First-principles data

Compound, Space group, System, Functional, Remark, Result
beta-MoGe2, I4/mmm, "(100) surface, 9.9 Å film", r2SCAN meta-GGA, -, ⟨dNN⟩ 2.637 angstrom; film thickness measured between the outermost atomic centers 8.325 angstrom; smallest interatomic separation 2.571 angstrom
Sn3Te, P4/mmm, "(110) surface, 6.1 Å film", r2SCAN meta-GGA, -, ⟨dNN⟩ 2.956 angstrom; film thickness measured between the outermost atomic centers 3.882 angstrom; smallest interatomic separation 2.913 angstrom
BaCu2P2, P4/nmm, "(100) surface, 8.5 Å film", r2SCAN meta-GGA, -, ⟨dNN⟩ 2.475 angstrom; film thickness measured between the outermost atomic centers 6.949 angstrom; smallest interatomic separation 2.292 angstrom
hexagonal Ag3InGa3, P6_3/mmc, "(0001) face, 11.9 Å thin film", r2SCAN meta-GGA, -, ⟨dNN⟩ 2.722 angstrom; film thickness measured between the outermost atomic centers 9.945 angstrom; smallest interatomic separation 2.658 angstrom
tetragonal BeAg2I4, I-42m, "(101) face, 5.6 Å thin film", HSE06 hybrid DFT, -, ⟨dNN⟩ 2.504 angstrom; film thickness measured between the outermost atomic centers 3.841 angstrom; smallest interatomic separation 2.377 angstrom
cubic ZrRuFeSn, F-43m, "(110) face, 11.1 Å thin film", r2SCAN meta-GGA, doubtful, ⟨dNN⟩ 2.692 angstrom; film thickness measured between the outermost atomic centers 9.505 angstrom; smallest interatomic separation 2.623 angstrom
cubic CaYPt2, Fm-3m, "(110) face, 7.3 Å thin film", r2SCAN meta-GGA, -, ⟨dNN⟩ 2.905 angstrom; film thickness measured between the outermost atomic centers 5.385 angstrom; smallest interatomic separation 2.835 angstrom
orthorhombic RuSb, Pnma, "(010) face, 5.7 Å thin film", DFT (PBEsol), -, ⟨dNN⟩ 2.594 angstrom; film thickness measured between the outermost atomic centers 3.721 angstrom; smallest interatomic separation 2.578 angstrom
LaPd2GaGe, P4/nmm, "(100) surface, 4.3 Å film", r2SCAN meta-GGA, -, ⟨dNN⟩ 2.554 angstrom; film thickness measured between the outermost atomic centers 2.857 angstrom; smallest interatomic separation 2.457 angstrom
monoclinic Sc8AgGa2, C2/m, "(110) face, 4.4 Å thin film", DFT (PBEsol), -, ⟨dNN⟩ 2.782 angstrom; film thickness measured between the outermost atomic centers 2.615 angstrom; smallest interatomic separation 2.755 angstrom
Al5P4As, Cm, "(010) surface, 7.8 Å film", HSE06 hybrid DFT, -, ⟨dNN⟩ 2.341 angstrom; film thickness measured between the outermost atomic centers 6.462 angstrom; smallest interatomic separation 2.317 angstrom
cubic Mg6In2N, Fm-3m, "(111) face, 10.2 Å thin film", r2SCAN meta-GGA, -, ⟨dNN⟩ 2.368 angstrom; film thickness measured between the outermost atomic centers 8.081 angstrom; smallest interatomic separation 2.146 angstrom
orthorhombic Ag2SnS2Se, Cmc2_1, "(100) face, 6.1 Å thin film", HSE06 hybrid DFT, -, ⟨dNN⟩ 2.410 angstrom; film thickness measured between the outermost atomic centers 4.206 angstrom; smallest interatomic separation 2.380 angstrom
tetragonal Pb2Sn2S3Se, P4mm, "(110) face, 5.9 Å thin film", HSE06 hybrid DFT, -, ⟨dNN⟩ 2.629 angstrom; film thickness measured between the outermost atomic centers 2.945 angstrom; smallest interatomic separation 2.547 angstrom
rhombohedral bismuth trisulfide, R-3c, "(0001) face, 12.4 Å thin film", HSE06 hybrid DFT, -, ⟨dNN⟩ 2.657 angstrom; film thickness measured between the outermost atomic centers 10.86 angstrom; smallest interatomic separation 2.541 angstrom
MgZrPtAg, F-43m, "(110) surface, 9.3 Å film", r2SCAN meta-GGA, -, ⟨dNN⟩ 2.682 angstrom; film thickness measured between the outermost atomic centers 8.227 angstrom; smallest interatomic separation 2.566 angstrom
orthorhombic AgCu2GaS4, Pmn2_1, "(010) face, 12.7 Å thin film", r2SCAN meta-GGA, -, ⟨dNN⟩ 2.256 angstrom; film thickness measured between the outermost atomic centers 10.74 angstrom; smallest interatomic separation 2.189 angstrom
trigonal CaAg2S2, P-3m1, "(11-20) face, 10.3 Å thin film", HSE06 hybrid DFT, -, ⟨dNN⟩ 2.620 angstrom; film thickness measured between the outermost atomic centers 8.509 angstrom; smallest interatomic separation 2.552 angstrom
B8 barium monoxide, -, "(11-20) face, 7.5 Å thin film", HSE06 hybrid DFT, -, ⟨dNN⟩ 2.538 angstrom; film thickness measured between the outermost atomic centers 5.978 angstrom; smallest interatomic separation 2.536 angstrom
orthorhombic Mg2La3Pt2AuIn, Amm2, "(010) face, 19.7 Å thin film", r2SCAN meta-GGA, -, ⟨dNN⟩ 2.897 angstrom; film thickness measured between the outermost atomic centers 18.68 angstrom; smallest interatomic separation 2.765 angstrom
trigonal ScRu3Sn2, P-3m1, "(10-10) face, 11.7 Å thin film", r2SCAN meta-GGA, -, ⟨dNN⟩ 2.670 angstrom; film thickness measured between the outermost atomic centers 10.46 angstrom; smallest interatomic separation 2.538 angstrom
CdI2-type calcium diiodide, -, "ultrathin sheet, thickness 1 layer", HSE06+D3, -, ⟨dNN⟩ 3.148 angstrom; vertical height h between the lowest and highest atoms 3.526 angstrom; lattice parameter a 4.517 angstrom
D019 Fe3Ge, P63/mmc, "(10-10) surface, 4.4 Å film", DFT (PBEsol), -, ⟨dNN⟩ 2.364 angstrom; film thickness measured between the outermost atomic centers 2.902 angstrom; smallest interatomic separation 2.323 angstrom
Cu4Al, P-3m1, "(10-11) surface, 9.0 Å film", r2SCAN meta-GGA, -, ⟨dNN⟩ 2.471 angstrom; film thickness measured between the outermost atomic centers 8.236 angstrom; smallest interatomic separation 2.416 angstrom
rhombohedral Mg3Au2Ag2, R-3m, "(10-11) face, 11.7 Å thin film", r2SCAN meta-GGA, -, ⟨dNN⟩ 2.737 angstrom; film thickness measured between the outermost atomic centers 10.79 angstrom; smallest interatomic separation 2.640 angstrom
trigonal Zr6CN2, P-31m, "(10-10) face, 14.7 Å thin film", r2SCAN meta-GGA, -, ⟨dNN⟩ 2.218 angstrom; film thickness measured between the outermost atomic centers 13.11 angstrom; smallest interatomic separation 2.086 angstrom
Ir2S3, Pbcn, "(010) surface, 9.0 Å film", r2SCAN meta-GGA, -, ⟨dNN⟩ 2.295 angstrom; film thickness measured between the outermost atomic centers 8.461 angstrom; smallest interatomic separation 2.244 angstrom
trigonal TiMn2O6, P-31m, "(10-10) face, 4.1 Å thin film", r2SCAN meta-GGA, not the ground state, ⟨dNN⟩ 1.820 angstrom; film thickness measured between the outermost atomic centers 2.837 angstrom; smallest interatomic separation 1.800 angstrom
tetragonal La2PtN2, I4/mmm, "(001) face, 12.6 Å thin film", r2SCAN meta-GGA, -, ⟨dNN⟩ 2.268 angstrom; film thickness measured between the outermost atomic centers 10.62 angstrom; smallest interatomic separation 2.104 angstrom
hexagonal Au7Cu2, P-62m, "(10-10) face, 6.7 Å thin film", r2SCAN meta-GGA, -, ⟨dNN⟩ 2.666 angstrom; film thickness measured between the outermost atomic centers 4.864 angstrom; smallest interatomic separation 2.600 angstrom
RuSn, Pm-3m, "(110) surface, 4.5 Å film", r2SCAN meta-GGA, -, ⟨dNN⟩ 2.754 angstrom; film thickness measured between the outermost atomic centers 2.446 angstrom; smallest interatomic separation 2.754 angstrom
tetragonal Ti3Nb2C2N3, I4/mmm, "(110) face, 8.6 Å thin film", r2SCAN meta-GGA, -, ⟨dNN⟩ 2.086 angstrom; film thickness measured between the outermost atomic centers 6.706 angstrom; smallest interatomic separation 1.983 angstrom